Computed values

Calculations on the (Be_C + Ge_C) complex in diamond (C) (charge -1, spin 1/2, about C3v symmetry, nucleus: Ge with 3 C at 1.80 Å and 1 Be at 1.88 Å, part of the defect and with the most spin) with r2SCAN on HSE06 geometries yield a quadrupole coupling eQVzz/h of ⁷³Ge of 11.4 MHz and a net spin on the atom (in its Voronoi cell) of 0.270 electrons.

With DD-PBE0 on HSE06 geometries, we obtain for the (Ge_La + Ge_La) complex in A-La₂O₃ (charge +1, spin 1/2, about C1 symmetry, nucleus: Ge with 4 O at 1.75 to 1.79 Å, part of the defect, 3.76 Å from the atom with the most spin) (remark: this charge is never the stable one) a quadrupole coupling eQVzz/h of ⁷³Ge of -21.0 MHz and a net spin on the atom (in its Voronoi cell) of 0.001 electrons.

Calculations on the W_Ge defect in tetragonal GeO₂ (charge +1, spin 1/2, about D2h symmetry, nucleus: Ge with 6 O at 1.85 to 1.92 Å, 2.95 Å from the atom with the most spin, mean of 2 alike) with PBEsol on HSE06 geometries (remark: the sign means little, as η is near 1) yield a quadrupole coupling eQVzz/h of ⁷³Ge of -17.3 MHz.

Calculations on the (Ge_Al + Si_Al) complex in alpha-Al₂O₃ (space group R3̄c) (charge +1, spin 1/2, about C1 symmetry, nucleus: Ge with 5 O at 1.87 to 2.14 Å, part of the defect and with the most spin) with HSE (remark: this charge is never the stable one) yield a quadrupole coupling eQVzz/h of ⁷³Ge of -19.0 MHz, a field-gradient asymmetry η of 0.61, a net spin on the atom (in its Voronoi cell) of 0.400 electrons, a net s spin on the atom (in its PAW sphere) of 0.412 electrons and a net p spin on the atom (in its PAW sphere) of 0.016 electrons.